DFT results

Within r²SCAN, the Bi_Si defect (site 8 of 8) in CGe3Si4 (space group Pmm2, orthorhombic) (doped with 12.5% bismuth) is found to have an a-axis lattice constant of 3.626 Å, a b of 3.825 Å, a lattice constant c of 22.90 Å, an avg. dopant–NN distance (2 neighbors) of 2.419 Å and an atomic volume change ΔΩ/Ω0 of 8.176 %.
The (100) surface of CaPtGe (space group Imm2) (8.6 Å film) was studied in SCAN+rVV10, where its N(E) within ~0.2 eV of EF equals 0.400 states/eV per atom.
The S_O defect (3-fold site) in fergusonite lutetium niobate (1 in every 16 substituted) was studied in HSE06, where its substitution energy equals 4.33 eV.
Within r2SCAN+SOC, the P_N defect in Zr6N (zirconium nitride) (space group C2/m, monoclinic) (1 in every 4 substituted) is found to have a N(E) within ~0.4 eV of EF of 0.855 states/eV per atom.
Within HSEsol, the intermetallic VW8(110) surface (space group I4/mmm, tetragonal) (film 13.3 angstroms in thickness) is found to have a calculated energy band gap of 0.00 eV.
ordered Al0.5In0.5N (space group P4/mmm, tetragonal) was studied in PBEsol+D3(BJ) (remark: doubtful: it includes the strain energy of another functional's geometry), where its ΔH_mix relative to InN (Fm-3m) and AlN (Fm-3m) equals 279.8 meV atom⁻¹.
Ba2PbF6 (barium lead fluoride) (space group Immm, orthorhombic) was studied in PBEsol, where its volume equals 18.5 Å³/atom.
The As_O defect (3-fold site) in baddeleyite-type hafnium oxide (1 in every 16 substituted) was studied in SCAN+rVV10, where its total spin magnetic moment of the cell equals 1 Bohr magnetons and its max. atomic spin moment ms equals 0.346 Bohr magnetons.
Within r²SCAN, the Sb_Ge defect in Ti5Ge3 (titanium germanide) (space group P-31m, trigonal) (1 in every 18 substituted) is found to have a substitution energy of 0.69 eV.
The La_i⁰ defect in GeLa3Se2 (space group Immm, orthorhombic) (relative to the pure elements, supercell of 30 atoms) was studied in r²SCAN, where its energy of formation equals 3.97 eV.
Within PBEsol+D3, the (11-20) surface of BaLaNO (space group R3m) (5.7 Å film) is found to have an EA of 1.48 eV.
Within r²SCAN, the AsBSi2(110) surface (space group I-42d, tetragonal) (film 9.0 angstroms in thickness) is found to have a surface energy γ of 1.69 J/m^2.
Within HISS, a neutral S vacancy (6-fold site) in Bi3TeS2 (space group P-3m1) (48-atom cell) is found to have a calculated largest Eg near the Fermi energy of 0.295 eV and a calculated E_LUMO − E_HOMO of 0.295 eV.
Within r²SCAN, the V_Ag⁰ defect (site 1 of 3) in intermetallic Pt3Ag5 (space group P4/mmm, tetragonal) (supercell of 32 atoms) is found to have an average nearest-neighbor outward relaxation at the defect site of -0.022 Å and a largest host-atom relaxation distance of 0.037 Å.
ScMo2Al3In (space group Fmm2) was studied in MACE-MPA-0 (machine-learned potential), where its heat of formation equals -0.23 eV atom⁻¹.
Within r²SCAN, the Sb_As⁰ defect (site 2 of 2) in ordered InP0.125As0.75Sb0.125 (space group Fmm2, orthorhombic) (supercell of 32 atoms) is found to have an average nearest-neighbor outward relaxation at the defect site of 0.129 Å and a largest host-atom relaxation distance of 0.143 Å.